{"formula": "aluminum nitride", "case": "pair made of boron on the aluminum site and carbon on the nitrogen site, spin-1/2 center with charge 0 and roughly C1 symmetry", "xc": "PBEsol on HSE06 geometries", "N↑ − N↓ summed over all Al atoms [electrons]": 0.15, "N↑ − N↓ summed over all B atoms [electrons]": 0.00, "N↑ − N↓ summed over all C atoms [electrons]": 0.55, "N↑ − N↓ summed over all N atoms [electrons]": 0.31}
{"formula": "alpha-Al2O3", "sg": "R-3c", "case": "Cl on O's site next to Zn on Al's site, charge +1, spin 1/2, about C1 symmetry", "xc": "r2SCAN on HSE06 geometries", "N↑ − N↓ summed over all Al atoms [electrons]": -0.02, "N↑ − N↓ summed over all Cl atoms [electrons]": 0.01, "N↑ − N↓ summed over all O atoms [electrons]": 1.00, "N↑ − N↓ summed over all Zn atoms [electrons]": 0.01}